Calculated properties

With ωB97M-V/SMD//B3LYP-D4, we obtain for INT-2 in the Br2-driven aqueous oxidation of the Zn-Te bond of Zn(OH)(H2O)2-TeH representing ZnTe (3 further explicit waters, etchant at 1 mol/L, multistep oxidation; at this point: with the bond whole and no new group other than water on the metal after the oxidant has split) a Zn-Te Wiberg bond order (bond to the leaving group) of 0.28, an IAO partial charge of the central Zn of 1.48 e and a leaving Te atom charge (IAO) of 0.28 e.
Calculations on TS2 for cleavage of the Zn–Te bond of the ZnTe model cluster Zn(OH)(H2O)2-TeH by HBr in water (3 further explicit waters, etchant at 1 mol/L, its parts already together, a path on which the metal first binds the new group; at this point: Zn-Te breaks) with ωB97M-V/SMD//B3LYP-D4 yield a Zn-Te Wiberg bond order (bond to the leaving group) of 0.08, an IAO partial charge of the central Zn of 1.49 e and a leaving Te atom charge (IAO) of -0.79 e.